C8H12Ag2N4O6S (space group C2/c) | r2SCAN+rVV10 shifted to the HSE06 gap | photon energy at which the direct absorption coefficient reaches 1 μm⁻¹ 2.79 eV | calculated onset–gap separation (E_onset − E_gap) 0.14 eV | photon energy at which the direct absorption coefficient reaches 10 μm⁻¹ 4.76 eV | direct-transition absorption coefficient α(589 nm) 0.00 per μm | theoretical maximum power conversion efficiency of a 0.5 μm thick solar cell from direct absorption 6.0 %